First-principles data

With r²SCAN, we obtain for an O atom (bonded to 2 Ga and 1 Zn; 3.38 Å from the defect) at an O vacancy (charge 0; the missing O was bonded to 3 In; nearest metals In at 1.8 Å, In at 1.9 Å, In at 2.3 Å, Ga at 3.2 Å and Zn at 3.6 Å) in low-density amorphous structure of InGaZnO<sub>4</sub> at 4.75 grams per cubic centimetre (remark: such values missed their lab check; a learned potential made the glass) a C_Q (e²qQ/h) of ¹⁷O of 5.67 MHz and an EFG asymmetry parameter η of 0.34.